{"formula": "amorphous mixed oxide of indium, gallium and zinc in the atomic proportions 1:3:2", "case": "In atom (neighbours O at 2.13, 2.16, 2.17 and 2.37 Å; nearest metal Ga at 3.19 Å; 2.07 Å from the defect) with the most spin in its sphere at an O vacancy (charge +1; the missing O was bonded to 1 In and 2 Ga; nearest metals In at 2.1 Å, Ga at 2.1 Å, Ga at 2.8 Å, Ga at 3.2 Å and Ga at 3.3 Å)", "xc": "LAK on r2SCAN geometries", "remark": "not checked against measurements; a learned potential made the glass; it may ionize in a larger cell; the isotropic part lacks core polarization; this form is never the stable one in HSE06", "isotropic hyperfine constant A_iso of ¹¹⁵In [MHz]": 4731, "weakest principal hyperfine coupling to the indium-115 nucleus [MHz]": 4675, "middle eigenvalue of the In-115 hyperfine matrix (ordered by magnitude) [MHz]": 4682, "largest-magnitude principal value of the ¹¹⁵In hyperfine tensor [MHz]": 4837}
{"formula": "amorphous InGaZnO4 (cooled at 270 K/ps)", "case": "In atom (neighbours O at 2.07, 2.15, 2.15, 2.20, 2.23 and 2.31 Å; nearest metal Ga at 2.99 Å; 4.33 Å from the defect) at interstitial H (charge 0; as H on metal; nearest metals Zn at 1.7 Å, Zn at 1.9 Å, In at 2.7 Å, Ga at 2.9 Å and Ga at 3.1 Å)", "xc": "r2SCAN", "remark": "a learned potential made the glass; the structure isn't a minimum in HSE06; this method's Ga and In couplings were 30 to 70% too small in two measured radicals; the isotropic part lacks core polarization; this form is never the stable one in HSE06", "isotropic hyperfine constant A_iso of ¹¹⁵In [MHz]": -23.7, "weakest principal hyperfine coupling to the indium-115 nucleus [MHz]": -20.4, "middle eigenvalue of the In-115 hyperfine matrix (ordered by magnitude) [MHz]": -25.1, "largest-magnitude principal value of the ¹¹⁵In hyperfine tensor [MHz]": -25.6}
{"formula": "amorphous In-Ga oxide (In:Ga = 1:2)", "case": "In atom (neighbours O at 2.09, 2.17, 2.17, 2.19 and 2.26 Å; nearest metal Ga at 3.04 Å; 2.43 Å from the defect) at an O vacancy (charge +1; the missing O was bonded to 2 In and 1 Ga; nearest metals Ga at 1.9 Å, In at 2.1 Å, In at 2.4 Å, Ga at 3.0 Å and Ga at 3.4 Å)", "xc": "r2SCAN", "remark": "not checked against measurements; a learned potential made the glass; this method's Ga and In couplings were 30 to 70% too small in two measured radicals; the isotropic part lacks core polarization; this form is never the stable one in HSE06", "isotropic hyperfine constant A_iso of ¹¹⁵In [MHz]": 57.9, "weakest principal hyperfine coupling to the indium-115 nucleus [MHz]": 55.8, "middle eigenvalue of the In-115 hyperfine matrix (ordered by magnitude) [MHz]": 56.8, "largest-magnitude principal value of the ¹¹⁵In hyperfine tensor [MHz]": 61.1}
{"formula": "a-InGaO (In:Ga = 3:1)", "case": "In atom (neighbours O at 2.04, 2.10, 2.16, 2.22 and 2.34 Å; nearest metal Ga at 3.16 Å; 2.38 Å from the defect) at an O vacancy (charge +1; the missing O was bonded to 3 In and 1 Ga; nearest metals Ga at 1.8 Å, In at 2.3 Å, In at 2.4 Å, In at 3.2 Å and In at 3.7 Å)", "xc": "LAK on r2SCAN geometries", "remark": "not checked against measurements; a learned potential made the glass; it may ionize in a larger cell; the isotropic part lacks core polarization; this form is never the stable one in HSE06", "isotropic hyperfine constant A_iso of ¹¹⁵In [MHz]": 219, "weakest principal hyperfine coupling to the indium-115 nucleus [MHz]": 209, "middle eigenvalue of the In-115 hyperfine matrix (ordered by magnitude) [MHz]": 212, "largest-magnitude principal value of the ¹¹⁵In hyperfine tensor [MHz]": 236}
{"formula": "amorphous mixed oxide of indium, gallium and zinc in the atomic proportions 3:2:1", "case": "In atom (neighbours O at 2.08, 2.13, 2.21, 2.21 and 2.27 Å; nearest metal Zn at 3.30 Å; 5.21 Å from the defect) at an O vacancy holding two H (charge +1; as H2; the missing O was bonded to 2 In, 1 Ga and 1 Zn; nearest metals Ga at 2.0 Å, Zn at 2.6 Å, In at 2.8 Å, In at 3.1 Å and In at 3.6 Å)", "xc": "LAK on r2SCAN geometries", "remark": "not checked against measurements; a learned potential made the glass; it may ionize in a larger cell; the isotropic part lacks core polarization; this form is never the stable one in HSE06", "isotropic hyperfine constant A_iso of ¹¹⁵In [MHz]": 383, "weakest principal hyperfine coupling to the indium-115 nucleus [MHz]": 376, "middle eigenvalue of the In-115 hyperfine matrix (ordered by magnitude) [MHz]": 377, "largest-magnitude principal value of the ¹¹⁵In hyperfine tensor [MHz]": 396}
{"formula": "amorphous mixed oxide of indium, gallium and zinc in the atomic proportions 2:1:3", "case": "In atom (neighbours O at 2.05, 2.09, 2.16, 2.32 and 2.39 Å; nearest metal Zn at 2.77 Å; 2.05 Å from the defect) at an O vacancy (charge +1; the missing O was bonded to 3 In and 1 Zn; nearest metals Zn at 1.9 Å, In at 2.1 Å, In at 2.6 Å, In at 2.6 Å and In at 3.2 Å)", "xc": "r2SCAN", "remark": "not checked against measurements; a learned potential made the glass; it may ionize in a larger cell; this method's Ga and In couplings were 30 to 70% too small in two measured radicals; the isotropic part lacks core polarization; this form is never the stable one in HSE06", "isotropic hyperfine constant A_iso of ¹¹⁵In [MHz]": 1188, "weakest principal hyperfine coupling to the indium-115 nucleus [MHz]": 1111, "middle eigenvalue of the In-115 hyperfine matrix (ordered by magnitude) [MHz]": 1119, "largest-magnitude principal value of the ¹¹⁵In hyperfine tensor [MHz]": 1335}
{"formula": "amorphous mixed oxide of indium, gallium and zinc in the atomic proportions 1:2:1", "case": "In atom (neighbours O at 2.12, 2.18, 2.20, 2.20, 2.21 and 2.30 Å; nearest metal Zn at 3.11 Å; 6.17 Å from the defect) at an O vacancy holding one H (charge 0; as H on metal; the missing O was bonded to 1 In and 2 Ga; nearest metals Ga at 1.9 Å, In at 2.1 Å, Ga at 2.6 Å, Zn at 2.7 Å and In at 3.3 Å)", "xc": "HSE06 on r2SCAN geometries", "remark": "not checked against measurements; a learned potential made the glass; this method's Ga and In couplings were 30 to 70% too small in two measured radicals; the isotropic part lacks core polarization; this form is never the stable one in HSE06", "isotropic hyperfine constant A_iso of ¹¹⁵In [MHz]": 46.3, "weakest principal hyperfine coupling to the indium-115 nucleus [MHz]": 44.0, "middle eigenvalue of the In-115 hyperfine matrix (ordered by magnitude) [MHz]": 44.2, "largest-magnitude principal value of the ¹¹⁵In hyperfine tensor [MHz]": 50.7}
{"formula": "amorphous mixed oxide of indium, gallium and zinc in the atomic proportions 1:1:2", "case": "In atom (neighbours O at 2.13, 2.17, 2.20, 2.33, 2.39, 2.46 and 2.57 Å; nearest metal Ga at 3.19 Å; 4.17 Å from the defect) at an O vacancy (charge +1; the missing O was bonded to 1 In, 1 Ga and 1 Zn; nearest metals Ga at 1.6 Å, In at 2.0 Å, Zn at 2.4 Å, Zn at 3.2 Å and Zn at 3.3 Å)", "xc": "LAK on r2SCAN geometries", "remark": "not checked against measurements; a learned potential made the glass; the isotropic part lacks core polarization; this form is never the stable one in HSE06", "isotropic hyperfine constant A_iso of ¹¹⁵In [MHz]": 80.0, "weakest principal hyperfine coupling to the indium-115 nucleus [MHz]": 79.0, "middle eigenvalue of the In-115 hyperfine matrix (ordered by magnitude) [MHz]": 79.0, "largest-magnitude principal value of the ¹¹⁵In hyperfine tensor [MHz]": 82.0}